Calculated properties

Hf3ZrZn8 in P3m1 / r²SCAN / nearest-neighbour spacing d(Zn–Zn) 2.52 Å / shortest Hf–Zn bond length 3.00 Å / shortest Zr–Zn bond length 3.01 Å
YAgGa in P-62m / r²SCAN / V_zz at the Y nucleus -3.92 ×10²¹ V/m² / electric field gradient asymmetry η at the yttrium nucleus 0.75 / V_zz at the Ag nucleus 2.17 ×10²¹ V/m² / electric field gradient asymmetry η at the silver nucleus 0.56
CsSb4F13 in I-4 / HSE06 / theoretical minimum vertical gap between the valence and conduction bands 6.31 eV / theoretical electronic band gap E_g with SOC included 6.00 eV / theoretical smallest same-k valence-to-conduction gap with SOC 6.27 eV
TlPb2Cl6 in P42/mnm / r2SCAN+rVV10 / atomic volume 32 Å3/atom